Computed values

monoclinic hafnia, F–Nb complex (F(i)–Nb(Hf)), charge -2, spin 1, about C1 symmetry, nucleus: Nb with 7 O at 2.07 to 2.33 Å, part of the defect and with the most spin by PBEsol on HSE06 geometries (remark: transition-metal guests' couplings missed their lab check; the orbital term is left out, and may be large) → anisotropic hyperfine constant b of ⁹³Nb (A∥ = a + 2b) 17.1 MHz